Computed values

## Pd3In in Pm-3m, uniaxial strain ε = +1% along [001]
r²SCAN results
D(E) averaged from about 0.2 eV below to about 0.2 eV above EF: 0.729 states/eV per atom
⟨vF⟩: 3.864 10⁵ m/s
elastic strain energy: 0.202 meV/atom
uniaxial tensile stress (negative in compression): 0.499 GPa

## Fe2PtPd in P4/mmm
PBEsol results
D(E) averaged from about 0.2 eV below to about 0.2 eV above EF: 0.659 states/eV per atom
⟨vF⟩: 4.573 10⁵ m/s
degree of spin polarisation around EF: -41.88 %
largest single-site spin moment (m_max): 2.925 μ_B